Crystal & Space group & Case & Functional & Remark & Result \\
\hline
MnP-type molybdenum monoarsenide & - & +1% (001) biaxial strain & r2SCAN meta-GGA & - & lattice parameter along the a axis 6.099 angstrom; b 3.414 angstrom; c-axis length 6.318 angstrom; volumetric mass density 8.628 g/cc; average nearest-neighbour interatomic distance 2.544 angstrom; shortest center-to-vertex distance in the Mo coordination polyhedron 2.544 angstrom \\
GaInB2As4 & Cm & pressure: 5 GPa & r2SCAN meta-GGA & - & atomic volume 18.1 Å³/atom \\
Hg2Ba & Imma & - & r2SCAN+SOC & - & atomic volume 31.1 Å³/atom \\
SnGa2ZnO6 & R3 & - & r2SCAN meta-GGA & - & conduction-band effective mass 0.23 m0 \\
ordered Cr2In0.5Ga0.5 & P4/nmm & - & r2SCAN meta-GGA & doubtful & electron spin polarization in an energy window around EF -2.13 %; maximum site-projected spin moment 3.063 Bohr magnetons \\
L10 NiFe & P4/mmm & - & HSE03 & - & calculated band gap Eg 0.00 eV \\
AuPdHf & I4mm & - & BEEF-vdW & - & formation energy -0.71 eV/atom \\
Rh2Ga2Sn & P-3m1 & - & DFT-LDA & - & density of states within about 0.2 eV of the Fermi energy 0.525 states/eV per atom \\